First-principles data

HSE06-D3(BJ)//r²SCAN+rVV10 with a CCSD(T) cluster correction run on Si(100)-(2×1), with one H on each dimer atom, etch step (*Si)2(*SiH)SiH + NF2(g) → (*Si)2(*SiH)Si• + NHF2(g) (NF2• taking H), 1.18 nm² cell (remark: this method missed its lab check on barriers; semilocal DFT tends to lower or remove radicals' barriers) finished: activation barrier (from the adsorbed state) = 0.70 eV, transition-state energy (relative to the separated reactants) = 0.60 eV, reverse barrier (from the adsorbed products) = 0.61 eV, overall barrier (largest rise from any state to a later one, desorption included) = 0.70 eV